crystal; space group; system; functional; remark; A_iso(¹³C) [MHz]; anisotropic ¹³C HFC A_aniso (A∥ = A_iso + 2A_aniso) [MHz]
4H-silicon carbide; P6_3mc; beryllium on the silicon site adjacent to aluminum on the silicon site (Be_Si–Al_Si), 4H polytype, charge 0, spin 1/2, on the hexagonal site of Si and the quasi-cubic site of Si, about Cs symmetry, nucleus: C with 1 Be at 1.74 Å, 2 Si at 1.85 Å and 1 Al at 2.08 Å, 3.05 Å from the atom with the most spin; HSE06; "the ground state is unsure; may be spin-contaminated; rough, as it's sensitive to the k-mesh"; -5.95; -24.8